First-principles data

HSE gives C14H10N2Se in C2/c a theoretical minimum direct energy gap of 3.62 eV and a theoretical E_g^SOC of 3.57 eV.
r²SCAN predicts that La2MgHf in P4/mmm has a lanthanum electric field gradient (V_zz) of -13.2 ×10²¹ V/m², a η_Q(La) of 0.00, an abs(C_Q) for La of 65.7 MHz, a highest La NQR frequency of 14.1 MHz, a magnesium electric field gradient (V_zz) of -0.19 ×10²¹ V/m² and a η_Q(Mg) of 0.00.